Simulation summary

HfHo$_{3}$Na$_{3}$S$_{8}$ [R-3m, no. 166] by r2SCAN => m$_{h}$* (ab plane) 0.62 m_e, m$_{h}$* (∥ c) 5.7 m_e
Sr4SbAsBr2 [P2/m] by HSE06 => calculated energy band gap 1.62 eV